DFT results

| compound | case | method | remark | lattice constant along the metal-oxygen chain axis [Å] | lattice constant along the halogen-bridged axis [Å] | vertical distance between the topmost and bottommost atoms [Å] | metal dimerization (long minus short metal-metal distance across the halogen bridges) [Å] | 2D electric polarization in the plane of the sheet [pC/m] | cation effective charge over the full polar displacement [e] |
|---|---|---|---|---|---|---|---|---|---|
| single layer of NbOI$_{2}$-type NbOBr$_{2}$ | under +4% biaxial strain, relaxed from a polar initial structure | LDA | not checked against measurements | 3.966 | 7.179 | 4.07 | 1.028 | 190 | 9.1 |
| single layer of NbOI$_{2}$-type NbOCl$_{2}$ | under +2% biaxial strain, relaxed from a polar initial structure | r2SCAN+rVV10 | not checked against measurements | 3.943 | 6.814 | 3.87 | 0.877 | 195 | 9.1 |